Simulation summary

We ran TM on a two-dimensional structure of SbS2 (C2/m) (4-layer) and found that its ionization energy is 4.79 eV.

When a (110) surface slab of Y2NiZn (thickness ≈ 10 Å) is calculated with HSE12, the density of states within about 0.2 eV of the Fermi level is 0.549 states/eV per atom.

We ran HSE06 hybrid DFT on V2Rh2In (I4/mmm) (remark: doubtful: the average over energy may be far from the value at the Fermi level itself, and can even change the other way) and found that its density of states within about 0.4 eV of the Fermi level is 0.456 states/eV per atom.

When the (100) surface of Sr2Zr2Sb2OF2 (I4/mmm) (slab thickness = 4.3 Å) is calculated with HSE06 hybrid DFT (remark: doubtful: it includes the strain energy of another functional's geometry), the surface energy is 0.86 J/m2.

When the (11-20) surface of Sc4InBiN2 (P-6m2) (slab thickness = 4.9 Å) is calculated with DFT-LDA, the work function is 3.72 eV.

When the (10-11) surface of La6Al7 (R-3m) (14.9 Å film) is calculated with SOGGA, the calculated band gap is 0.00 eV.

We ran GGA-PBEsol on a neutral S interstitial in Zr3AlS (Cmcm) (30-atom cell, from the pure elements) and found that its defect formation energy is -0.89 eV.

We ran r2SCAN meta-GGA on a (001) surface slab of AgNiO2 (approximately 7 Å thick, indexed in the ordered unit cell, with Cu on the outermost Ag sites) and found that its net moment is 0.25 μB/atom.

When Al4NPAs2 (I-42m) is calculated with r2SCAN meta-GGA, the mean electron mass is 0.23 m_e.

We ran HISS on the (10-10) surface of PdNiCu2 (R-3m) (slab thickness = 6.0 Å) and found that its calculated band gap is 0.00 eV.

We ran r2SCAN+D3(BJ) on CsRb2I3Br6 (C2/m) (remark: doubtful: it includes the strain energy of another functional's geometry) and found that its energy of formation is -1.33 eV/atom.

When a (11-20) surface slab of PdAuSnSb (about 8 Å thick, with silicon in place of the outermost tin) is calculated with HSE06 hybrid DFT, the work function is 4.66 eV.